Calculated properties

Within r2SCAN, half-Heusler MgPdSb in F4̄3m is found to have a per-atom electron population of the occupied Pd(4d) states of 9.5, a mean energy of the filled palladium 4d states measured from the Fermi level of -3.43 eV, a per-atom electron population of the occupied Sb(5s) states of 1.7, a mean energy of the filled antimony 5s states measured from the Fermi level of -9.58 eV, a per-atom electron population of the occupied Sb(5p) states of 4.0 and a mean energy of the filled antimony 5p states measured from the Fermi level of -3.06 eV.
Ge₃SiV₁₂ in Pmmm was studied in r2SCAN, where its per-atom electron population of the occupied Si(3p) states equals 3.2 and its mean energy of the filled silicon 3p states measured from the Fermi level equals -3.54 eV.
Within r2SCAN, tetragonal zircon BiVO4 in I41/amd is found to have a per-atom electron population of the occupied O(2p) states of 4.9 and an O 2p-band center vs. VBM (occupied states) of -2.45 eV.
Within r2SCAN, In₄La₅Mg₄ in I4/m is found to have a per-atom electron population of the occupied La(5d) states of 2.2, a mean energy of the filled lanthanum 5d states measured from the Fermi level of -1.29 eV, a per-atom electron population of the occupied La(4f) states of 0.1, a mean energy of the filled lanthanum 4f states measured from the Fermi level of -0.83 eV, a per-atom electron population of the occupied In(5s) states of 1.3 and a mean energy of the filled indium 5s states measured from the Fermi level of -5.49 eV.
Ga₃Ni₂Y in P6/mmm was studied in r2SCAN, where its per-atom electron population of the occupied Ga(4p) states equals 2.4 and its mean energy of the filled gallium 4p states measured from the Fermi level equals -3.83 eV.
C18H16N2S4 in P21/c was studied in r²SCAN+rVV10, where its per-atom electron population of the occupied C(2p) states equals 2.8, its C 2p-band center vs. VBM (occupied states) equals -5.03 eV, its per-atom electron population of the occupied H(1s) states equals 0.7, its H 1s-band center vs. VBM (occupied states) equals -5.71 eV, its per-atom electron population of the occupied N(2p) states equals 3.6 and its N 2p-band center vs. VBM (occupied states) equals -3.87 eV.
Within r2SCAN, Zr5Al4 in P63/mcm is found to have a per-atom electron population of the occupied Zr(4d) states of 3.2, a mean energy of the filled zirconium 4d states measured from the Fermi level of -1.56 eV, a per-atom electron population of the occupied Al(3p) states of 2.2 and a mean energy of the filled aluminum 3p states measured from the Fermi level of -2.26 eV.
C₉H₈O₂S in P2₁ was studied in r²SCAN+rVV10, where its per-atom electron population of the occupied C(2p) states equals 2.9, its C 2p-band center vs. VBM (occupied states) equals -4.20 eV, its per-atom electron population of the occupied H(1s) states equals 0.7, its H 1s-band center vs. VBM (occupied states) equals -5.62 eV, its per-atom electron population of the occupied O(2p) states equals 4.8 and its O 2p-band center vs. VBM (occupied states) equals -3.00 eV.
Within r2SCAN, Ag4AuSb in Pm is found to have a per-atom electron population of the occupied Ag(4d) states of 9.9, a mean energy of the filled silver 4d states measured from the Fermi level of -4.80 eV, a per-atom electron population of the occupied Au(5d) states of 9.8, a mean energy of the filled gold 5d states measured from the Fermi level of -4.18 eV, a per-atom electron population of the occupied Sb(5s) states of 1.8 and a mean energy of the filled antimony 5s states measured from the Fermi level of -9.34 eV.
CuInTiS3 in P21/m was studied in r2SCAN, where its per-atom electron population of the occupied Cu(3d) states equals 9.6, its Cu 3d-band center vs. VBM (occupied states) equals -2.95 eV, its per-atom electron population of the occupied In(5s) states equals 1.8, its In 5s-band center vs. VBM (occupied states) equals -3.42 eV, its per-atom electron population of the occupied In(5p) states equals 1.0 and its per-atom electron population of the occupied Ti(3d) states equals 2.7.
Within r2SCAN, Ga₆Pd₇Zr₄ in Im3̄m is found to have a per-atom electron population of the occupied Zr(4d) states of 2.9, a mean energy of the filled zirconium 4d states measured from the Fermi level of -2.42 eV, a per-atom electron population of the occupied Pd(4d) states of 9.2, a mean energy of the filled palladium 4d states measured from the Fermi level of -3.86 eV, a per-atom electron population of the occupied Ga(4s) states of 1.2 and a mean energy of the filled gallium 4s states measured from the Fermi level of -6.88 eV.
Within r2SCAN, TiPdZnAl in F-43m is found to have a per-atom electron population of the occupied Al(3p) states of 2.9 and a mean energy of the filled aluminum 3p states measured from the Fermi level of -3.81 eV.
Within r2SCAN, Cu₅Rh₆Sb in Cmmm is found to have a per-atom electron population of the occupied Sb(5p) states of 3.2 and a mean energy of the filled antimony 5p states measured from the Fermi level of -5.10 eV.
Co₂Ga₂Ir₂MnTi in P4̄m2 was studied in r2SCAN, where its per-atom electron population of the occupied Ti(3d) states equals 2.9, its mean energy of the filled titanium 3d states measured from the Fermi level equals -2.73 eV, its per-atom electron population of the occupied Mn(3d) states equals 5.6, its mean energy of the filled manganese 3d states measured from the Fermi level equals -2.54 eV, its per-atom electron population of the occupied Co(3d) states equals 7.9 and its mean energy of the filled cobalt 3d states measured from the Fermi level equals -1.89 eV.
Within r2SCAN, Ba₂O₆RhZn in Fm3̄m is found to have a per-atom electron population of the occupied Ba(5p) states of 5.9, a Ba 5p-band center vs. VBM (occupied states) of -10.30 eV, a per-atom electron population of the occupied Zn(3d) states of 9.9, a Zn 3d-band center vs. VBM (occupied states) of -4.92 eV, a per-atom electron population of the occupied Rh(4d) states of 6.5 and a Rh 4d-band center vs. VBM (occupied states) of -4.66 eV.
C₁₂H₉CdN₃O₄ in P1̄ was studied in r²SCAN+rVV10, where its per-atom electron population of the occupied Cd(4d) states equals 10, its Cd 4d-band center vs. VBM (occupied states) equals -6.07 eV, its per-atom electron population of the occupied C(2p) states equals 2.6, its C 2p-band center vs. VBM (occupied states) equals -4.96 eV, its per-atom electron population of the occupied O(2p) states equals 4.8 and its O 2p-band center vs. VBM (occupied states) equals -2.77 eV.
K8PbTe6 in I-42m was studied in r²SCAN+rVV10, where its per-atom electron population of the occupied K(3p) states equals 6.0, its mean energy of the filled potassium 3p states measured from the Fermi level equals -14.22 eV, its per-atom electron population of the occupied Pb(6s) states equals 1.9, its mean energy of the filled lead 6s states measured from the Fermi level equals -7.68 eV, its per-atom electron population of the occupied Pb(6p) states equals 1.9 and its per-atom electron population of the occupied Te(5s) states equals 1.8.
Within r2SCAN, Bi₂Mo₃O₁₂ in C2/c is found to have a per-atom electron population of the occupied O(2p) states of 4.8 and an O 2p-band center vs. VBM (occupied states) of -2.71 eV.
AgLaZn₂ in Pnma was studied in r2SCAN, where its per-atom electron population of the occupied La(5d) states equals 2.8, its mean energy of the filled lanthanum 5d states measured from the Fermi level equals -1.96 eV, its per-atom electron population of the occupied La(4f) states equals 0.2, its mean energy of the filled lanthanum 4f states measured from the Fermi level equals -1.36 eV, its per-atom electron population of the occupied Ag(4d) states equals 9.8 and its mean energy of the filled silver 4d states measured from the Fermi level equals -4.95 eV.
Within r2SCAN, Ir₃PtV₂ in Cmmm is found to have a per-atom electron population of the occupied V(3d) states of 3.8, a mean energy of the filled vanadium 3d states measured from the Fermi level of -2.44 eV, a per-atom electron population of the occupied Ir(5d) states of 7.9, a mean energy of the filled iridium 5d states measured from the Fermi level of -3.57 eV, a per-atom electron population of the occupied Pt(5d) states of 8.8 and a mean energy of the filled platinum 5d states measured from the Fermi level of -4.54 eV.
PdS₁₀Ti₅ in P1̄ was studied in r2SCAN, where its per-atom electron population of the occupied Pd(4d) states equals 8.9, its mean energy of the filled palladium 4d states measured from the Fermi level equals -3.00 eV, its per-atom electron population of the occupied Ti(3d) states equals 2.7, its mean energy of the filled titanium 3d states measured from the Fermi level equals -3.47 eV, its per-atom electron population of the occupied S(3p) states equals 4.6 and its mean energy of the filled sulfur 3p states measured from the Fermi level equals -3.58 eV.
Within r2SCAN, Mg7Ag2In in P3m1 is found to have a per-atom electron population of the occupied Ag(4d) states of 9.9, a mean energy of the filled silver 4d states measured from the Fermi level of -5.38 eV, a per-atom electron population of the occupied In(5s) states of 1.7, a mean energy of the filled indium 5s states measured from the Fermi level of -5.92 eV, a per-atom electron population of the occupied In(5p) states of 3.9 and a mean energy of the filled indium 5p states measured from the Fermi level of -2.30 eV.
Within r²SCAN+rVV10, FePd₂Te₆ in C2/m is found to have a per-atom electron population of the occupied Te(5p) states of 4.2 and a mean energy of the filled tellurium 5p states measured from the Fermi level of -3.40 eV.
Cl₆CuSnTl in P3̄1c was studied in r²SCAN+rVV10, where its per-atom electron population of the occupied Tl(6s) states equals 2.0, its Tl 6s-band center vs. VBM (occupied states) equals -4.69 eV, its per-atom electron population of the occupied Tl(6p) states equals 0.7, its per-atom electron population of the occupied Cu(3d) states equals 9.8, its Cu 3d-band center vs. VBM (occupied states) equals -0.61 eV and its per-atom electron population of the occupied Sn(5s) states equals 0.9.